Computed values

When CCCHCO adsorbed on Cu(111) is calculated with RPBE//rev-vdW-DF2 (remark: the same calculation in rev-vdW-DF2 missed its lab check), the formation energy referenced to gas-phase CH4, H2O and H2 is 9.09 eV.
When an O atom (bonded to 2 Ga and 1 Zn; 3.67 Å from the defect) at an O vacancy holding one H (charge -1; as H on metal; the missing O was bonded to 3 Ga; nearest metals Ga at 1.3 Å, Ga at 2.0 Å, Ga at 2.4 Å, Ga at 3.0 Å and Ga at 3.5 Å) in a-Ga-Zn-O (cation ratio Ga:Zn = 5:1) is calculated with HSE06 on r2SCAN geometries (remark: such values missed their lab check; a learned potential made the glass; metals trap two of the electrons, and in HSE06 such forms are almost never as stable as charge +1), the electric quadrupole coupling constant C_Q of the O-17 nucleus is 5.23 MHz.
We ran r2SCAN+rVV10 on InMe3 adsorbed on Ru(0001), with a quarter layer of O in hcp hollows (2×2) (coverage 0.99 per nm², intact) (remark: at best metastable, as a reacted form is lower in r2SCAN+rVV10) and found that its deformation energy of the surface is 0.03 eV, its E(adsorbate in adsorbed geometry) − E(relaxed free adsorbate) is 0.23 eV, its interaction energy of the strained adsorbate and surface in the distortion/interaction analysis is -1.69 eV and its nonlocal dispersion component of E_ads is -0.68 eV.
We ran LAK on r2SCAN geometries on an In atom (bonded to 6 O; 3.86 Å from the defect) at interstitial H (charge -1; as a hydroxyl; nearest metals Zn at 2.3 Å, Ga at 2.5 Å, Zn at 2.6 Å, In at 2.8 Å and Zn at 2.9 Å) in amorphous In-Ga-Zn oxide (In:Ga:Zn = 4:2:3) (remark: such values missed their lab check, which had only other elements; a learned potential made the glass; it may ionize in a larger cell; metals trap two of the electrons, and in HSE06 such forms are almost never as stable as charge +1; includes a lasting rearrangement of the glass) and found that its nuclear quadrupole interaction constant C_Q(¹¹⁵In) is -170 MHz.